First-principles data

L12 Pt$_3$Cu was studied in DFT-PBEsol, where its calculated band gap equals 0.00 eV.
Within PET-OMat-S (machine-learned potential), RbGeP in R3m is found to have an energy of formation of -0.25 eV/atom.
PbZn$_3$Se$_2$Te$_2$ in R3m (cell parameters taken from HgZn$_3$Se$_2$Te$_2$) was studied in HSEsol, where its calculated band gap equals 1.15 eV.
Within PET-MAD-S 1.6 (machine-learned potential), In$_3$NAs$_2$ in I$\bar{4}$m2 is found to have an energy of formation of -0.13 eV/atom.
Rb$_2$MgICl$_3$ in Immm was studied in DFT-r2SCAN, where its energy of formation equals -2.02 eV/atom.
Within DFT-r2SCAN, CsTaOBrCl$_3$ in P1 (remark: without LO-TO splitting) is found to have a top optical phonon of 632 cm-1.
Gd2Co2Si5Ge in Amm2 was studied in HISS, where its net moment equals 1.39 μB/atom.
ScHfMo$_4$ in F$\bar{4}$3m (pressurized to 10 GPa) was studied in HISS, where its volume equals 17.0 Å³/atom.
Al$_4$AsBi$_3$ in Pmm2 was studied in DFT-PBEsol, where its energy of formation equals 0.00 eV/atom.
Within DFT (LDA), Zn$_2$InGa$_3$O$_8$ in R$\bar{3}$m is found to have a mean electron mass of 0.23 m_e.
Within GW (G0W0 from PBE), NiSi2 in Fm-3m is found to have a density of states within about 0.2 eV of the Fermi level of 0.290 states/eV per atom and a mean Fermi velocity of 4.903 10⁵ m/s.
Hf$_2$Zr$_2$TiCrN$_6$ in C2 was studied in DFT-HSE06 (remark: not the ground state), where its volume equals 11.0 Å³/atom.